DFT results

We ran PBEsol on HSE06 geometries on $\mathrm{Zr_{In}}$–$\mathrm{Zn_{In}}$ in c-indium sesquioxide (charge +1, spin 1/2, on the In site with 6 O at a mean 2.19 Å and the In site with 6 O at a mean 2.19 Å, about C1 symmetry, nucleus: O with 1 Zn at 2.05 Å and 3 In at 2.19 to 2.24 Å, 2.86 Å from the atom with the most spin) and found that its ¹⁷O isotropic hyperfine coupling constant is -2.86 MHz, its ¹⁷O anisotropic hfi parameter (A∥ − a)/2 is -11.1 MHz, its quadrupolar coupling constant χ of oxygen-17 is -1.82 MHz and its integrated spin magnetization in the atom's Voronoi volume is 0.069 electrons.
We ran DFT-HSE06 on $\mathrm{Ti_{Zr}}$–$\mathrm{Sc_{Zr}}$ in monoclinic zirconium oxide (P2$_1$/c) (charge 0, spin 1/2, about C1 symmetry, nucleus: O with 2 Zr at 2.18 to 2.26 Å and 1 Sc at 2.19 Å, with the most spin) (remark: a lower, rearranged state exists) and found that its ¹⁷O isotropic hyperfine coupling constant is -44.5 MHz, its ¹⁷O anisotropic hfi parameter (A∥ − a)/2 is -121 MHz, its quadrupolar coupling constant χ of oxygen-17 is -14.3 MHz, its asymmetry of the EFG tensor is 0.10, its integrated spin magnetization in the atom's Voronoi volume is 0.821 electrons and its s-orbital spin population in the atom's PAW sphere is 0.011 electrons.
We ran r2SCAN on HSE06 geometries on $\mathrm{N_{O}}$–$\mathrm{F_{O}}$ in alpha-aluminium oxide (R$\bar{3}$c) (charge -1, spin 1/2, about C1 symmetry, nucleus: O with 4 Al at 1.86 to 1.90 Å, 1.87 Å from the atom with the most spin) (remark: this charge is never the stable one; in a test radical the isotropic part was over 25% off the all-electron value) and found that its ¹⁷O isotropic hyperfine coupling constant is -106 MHz and its ¹⁷O anisotropic hfi parameter (A∥ − a)/2 is -6.50 MHz.
We ran r2SCAN on HSE06 geometries on $\mathrm{H_{i}}$–$\mathrm{Y_{Hf}}$ in monoclinic hafnium dioxide (P2$_1$/c) (charge +1, spin 1/2, about C1 symmetry, nucleus: O with 3 Hf at 2.05 to 2.14 Å, 2.68 Å from the atom with the most spin) (remark: in a test radical the isotropic part was over 25% off the all-electron value) and found that its ¹⁷O isotropic hyperfine coupling constant is -4.99 MHz and its ¹⁷O anisotropic hfi parameter (A∥ − a)/2 is -7.31 MHz.
When $\mathrm{Sn_{Si}}$–$\mathrm{Al_{Si}}$ in low quartz (silicon dioxide) (charge +1, spin 1, about C1 symmetry, nucleus: O with 1 Al at 1.81 Å and 1 Sn at 2.05 Å, with the most spin) is calculated with PBEsol on HSE06 geometries (remark: HSE06, which gave the structure, may spread the hole too far), the ¹⁷O isotropic hyperfine coupling constant is -9.90 MHz, the ¹⁷O anisotropic hfi parameter (A∥ − a)/2 is -42.7 MHz, the quadrupolar coupling constant χ of oxygen-17 is -7.64 MHz and the integrated spin magnetization in the atom's Voronoi volume is 0.609 electrons.
We ran DD-PBE0 on HSE06 geometries on the $\mathrm{Sn_{Hf}}$ defect in zircon-type hafnium orthosilicate (charge -1, spin 1/2, about D2d symmetry, nucleus: O with 1 Si at 1.62 Å and 2 Hf at 2.08 to 2.32 Å, 4.59 Å from the atom with the most spin, mean of 4 alike) (remark: this charge is never the stable one) and found that its ¹⁷O isotropic hyperfine coupling constant is -9.29 MHz, its ¹⁷O anisotropic hfi parameter (A∥ − a)/2 is -1.29 MHz, its quadrupolar coupling constant χ of oxygen-17 is -2.87 MHz and its integrated spin magnetization in the atom's Voronoi volume is 0.008 electrons.
When $\mathrm{Vac_{O}}$–$\mathrm{C_{O}}$ in monoclinic gallia (charge -1, spin 1/2, on the O site with 3 Ga at a mean 1.91 Å and the O site with 4 Ga at a mean 2.01 Å, about Cs symmetry, nucleus: O with 3 Ga at 1.89 to 1.93 Å, 7.4 Å from the atom with the most spin) is calculated with PBEsol on HSE06 geometries (remark: this charge is never the stable one), the ¹⁷O isotropic hyperfine coupling constant is -4.46 MHz, the ¹⁷O anisotropic hfi parameter (A∥ − a)/2 is -0.82 MHz, the quadrupolar coupling constant χ of oxygen-17 is 5.40 MHz and the integrated spin magnetization in the atom's Voronoi volume is 0.005 electrons.
We ran PBEsol on HSE06 geometries on $\mathrm{Vac_{Y}}$–$\mathrm{N_{O}}$ in C-type yttrium(III) oxide (charge -3, spin 1/2, on the Y site with 6 O at a mean 2.28 Å, about C1 symmetry, nucleus: O with 3 Y at 2.13 to 2.23 Å, 3.25 Å from the atom with the most spin) and found that its ¹⁷O isotropic hyperfine coupling constant is -2.26 MHz, its ¹⁷O anisotropic hfi parameter (A∥ − a)/2 is -3.07 MHz, its quadrupolar coupling constant χ of oxygen-17 is -1.22 MHz and its integrated spin magnetization in the atom's Voronoi volume is 0.021 electrons.
When F on O's site next to N on O's site in HfZrO4 (Pc) (polar orthorhombic phase, Hf and Zr in alternate (001) planes, charge -1, spin 1/2, on the O site with 1 Hf and 2 Zr at a mean 2.11 Å and the O site with 2 Hf and 2 Zr at a mean 2.19 Å, about C1 symmetry, nucleus: O with 2 Zr at 2.01 to 2.20 Å and 1 Hf at 2.08 Å, 2.2 Å from the atom with the most spin) is calculated with r2SCAN on HSE06 geometries (remark: in a test radical the isotropic part was over 25% off the all-electron value), the ¹⁷O isotropic hyperfine coupling constant is -8.99 MHz and the ¹⁷O anisotropic hfi parameter (A∥ − a)/2 is -3.48 MHz.
When As on Ge's site next to a vacancy of Ge in rutile GeO2 (P42/mnm) (charge -2, spin 1/2, about C1 symmetry, nucleus: O with 3 Ge at 1.87 to 1.91 Å, 2.67 Å from the atom with the most spin) is calculated with DD-PBE0 on HSE06 geometries, the ¹⁷O isotropic hyperfine coupling constant is -3.40 MHz, the ¹⁷O anisotropic hfi parameter (A∥ − a)/2 is -3.33 MHz, the quadrupolar coupling constant χ of oxygen-17 is 7.64 MHz and the integrated spin magnetization in the atom's Voronoi volume is 0.016 electrons.